silver bismuth tin selenide (AgBiSn2Se4) (space group No. 160) was studied in HSEsol, where its mean atomic volume equals 25.3 Å³/atom.
rubidium scandium indium selenide (RbScInSe3) (space group No. 12) was studied in DFT-HSE06, where its formation energy from the elements equals -1.41 eV atom⁻¹.